Q: What does r2SCAN give for MgCd3ZnTe5 (space group Cm) (under biaxial strain of -2% in the (001) plane)?
A: The hole mass (harmonic mean over directions) is 0.264 m_e, the energy relative to the unstrained cell is 5.026 meV/atom and the mean in-plane stress, positive in tension is -1.153 GPa.

Q: What does r2SCAN give for Si2GeO6 (space group C222) (remark: doubtful)?
A: The hole mass (harmonic mean over directions) is 3.085 m_e.

Task: estimate the r2SCAN result for ZrSn2SiO8 (space group P3m1) (on the lattice of TiSn2SiO8).
Answer: hole mass (harmonic mean over directions) 3.762 m_e

Q: What does PBEsol give for Cd5ZnS5Se (space group P2) (+1.5% axial strain in the [001] direction)?
A: The hole mass (harmonic mean over directions) is 0.262 m_e, the energy relative to the unstrained cell is 0.556 meV/atom and the uniaxial stress, positive in tension is 0.558 GPa.

Q: What does PBEsol give for Mg3Cd2O5 (space group I4/mmm) (under biaxial strain of +2.4% in the (100) plane) (remark: doubtful)?
A: The hole mass (harmonic mean over directions) is 0.660 m_e.

Q: What does r2SCAN+rVV10 give for CdSnS2 (space group P-6m2)?
A: The hole mass (harmonic mean over directions) is 1.024 m_e.

Task: estimate the LDA result for SnZnS2 (space group R3m).
Answer: hole mass (harmonic mean over directions) 0.604 m_e

Task: estimate the vdW-DF-C09 result for an isolated sheet of WSSe.
Answer: hole mass (harmonic mean over directions) 0.475 m_e

Q: What does LDA give for an isolated sheet of Ge4P2BrCl (in-plane uniaxial ε = +1.5%, ⊥ shortest lattice translation) (remark: doubtful)?
A: The hole mass (harmonic mean over directions) is 0.744 m_e.

Task: estimate the PBE result for ScInSiGeO7 (space group P1) (under biaxial strain of +2.4% in the (001) plane) (remark: doubtful).
Answer: hole mass (harmonic mean over directions) 2.287 m_e

Task: estimate the rev-vdW-DF2 result for Al2TeSe (space group P3m1).
Answer: hole mass (harmonic mean over directions) 0.331 m_e, shear modulus (Hill average) 16.32 GPa, Young's modulus (Hill average) 40.71 GPa, elastic constant C11 78.02 GPa and elastic constant C12 21.27 GPa

Q: What does r2SCAN give for Al4P3As (space group Cm)?
A: The hole mass (harmonic mean over directions) is 0.341 m_e.

Task: estimate the LDA result for W2Mo2Se7Te (space group P3m1) (under biaxial strain of +3% in the (0001) plane).
Answer: hole mass (harmonic mean over directions) 0.934 m_e

Q: What does PBEsol give for In2Si2O7 (space group C2/m) (remark: doubtful)?
A: The hole mass (harmonic mean over directions) is 2.009 m_e.

Task: estimate the r2SCAN result for Sn3Ge3N8 (space group P-6) (remark: doubtful).
Answer: hole mass (harmonic mean over directions) 1.732 m_e

Task: estimate the PBE result for Cd3MgZnSeTe4 (space group C222).
Answer: hole mass (harmonic mean over directions) 0.205 m_e

Task: estimate the PBE result for YScGaN3 (space group Cmmm).
Answer: hole mass (harmonic mean over directions) 0.364 m_e

Q: What does LDA give for ScPb2TaO6 (space group Pmm2) (under biaxial strain of +2% in the (001) plane)?
A: The hole mass (harmonic mean over directions) is 0.693 m_e.

Q: What does PBEsol give for In3GaP4 (space group R3m) (+3% uniaxial strain along [0001], other dimensions held)?
A: The hole mass (harmonic mean over directions) is 0.092 m_e, the energy relative to the unstrained cell is 8.754 meV/atom and the uniaxial stress, positive in tension is 3.876 GPa.

Task: estimate the PBE+D3(BJ) result for Lu2ZnS4 (space group Fd-3m).
Answer: hole mass (harmonic mean over directions) 0.432 m_e

Q: What does PBEsol give for Ba2TiPbO6 (space group Amm2) (-3% axial strain in the [100] direction)?
A: The hole mass (harmonic mean over directions) is 1.262 m_e, the energy relative to the unstrained cell is 7.425 meV/atom and the uniaxial stress, positive in tension is -5.379 GPa.

Task: estimate the PBEsol result for MnZn3SeTe3 (space group Amm2).
Answer: hole mass (harmonic mean over directions) 0.198 m_e and largest spin moment on one atom 4.120 μB

Q: What does PBE give for Mg3SSeTe (space group P3m1) (+0.5% uniaxial strain along [11-20])?
A: The hole mass (harmonic mean over directions) is 0.485 m_e, the energy relative to the unstrained cell is 0.094 meV/atom and the uniaxial stress, positive in tension is 0.221 GPa.

Q: What does r2SCAN give for Ba2SnTiO6 (space group P4/mmm) (pressurized to 6 GPa) (remark: doubtful)?
A: The hole mass (harmonic mean over directions) is 1.445 m_e.

Q: What does r2SCAN give for Lu2S3 (space group R-3c)?
A: The hole mass (harmonic mean over directions) is 0.553 m_e.

Q: What does PBEsol give for Cd3Zn3S5Se (space group Cm) (under biaxial strain of -0.5% in the (001) plane)?
A: The hole mass (harmonic mean over directions) is 0.327 m_e, the energy relative to the unstrained cell is 0.438 meV/atom and the mean in-plane stress, positive in tension is -0.525 GPa.

Task: estimate the PBE result for HfZrTi2O8 (space group Cm) (remark: doubtful).
Answer: hole mass (harmonic mean over directions) 4.773 m_e

Q: What does PBEsol give for Cd4HgS5 (space group P3m1) (-0.8% axial strain in the [0001] direction)?
A: The hole mass (harmonic mean over directions) is 0.257 m_e, the energy relative to the unstrained cell is 0.393 meV/atom and the uniaxial stress, positive in tension is -0.510 GPa.

Q: What does PBE give for an isolated sheet of Bi2Te3 (remark: doubtful)?
A: The hole mass (harmonic mean over directions) is 0.530 m_e.

Q: What does r2SCAN give for Cs2Tl2Br3Cl3 (space group Fmm2) (-0.8% axial strain in the [010] direction)?
A: The hole mass (harmonic mean over directions) is 0.505 m_e, the energy relative to the unstrained cell is 0.319 meV/atom and the uniaxial stress, positive in tension is -0.279 GPa.

Q: What does rev-vdW-DF2 give for AlB2N3 (space group Fmm2) (pressurized to 0.5 GPa) (remark: doubtful)?
A: The hole mass (harmonic mean over directions) is 1.005 m_e.

Task: estimate the PBEsol result for ZnSiO3 (space group R32) (-3% uniaxial strain along [0001]) (remark: doubtful).
Answer: hole mass (harmonic mean over directions) 1.276 m_e